Within PBEsol on HSE06 geometries, N_O in theta-aluminium oxide (C2/m, monoclinic) (charge +2, spin 1/2, on the O site with 3 Al at a mean 1.83 Å, about C1 symmetry, nucleus: Al with 5 O at 1.85 to 2.01 Å and 1 N at 2.08 Å, 2.08 Å from the atom with the most spin) (remark: the isotropic part lacks core polarization) is found to have a ²⁷Al isotropic hyperfine coupling constant of -11.9 MHz and a ²⁷Al anisotropic hyperfine constant b (A∥ = a + 2b) of 1.23 MHz.

Within r2SCAN on HSE06 geometries, N_Al in aluminium nitride (charge -2, spin 1, about Cs symmetry, nucleus: Al with 4 N at 1.88 to 1.90 Å, 5.41 Å from the atom with the most spin, mean of 2 alike) (remark: rough, as it's sensitive to the k-mesh; the isotropic part lacks core polarization) is found to have a ²⁷Al isotropic hyperfine coupling constant of 3.80 MHz and a ²⁷Al anisotropic hyperfine constant b (A∥ = a + 2b) of 0.22 MHz.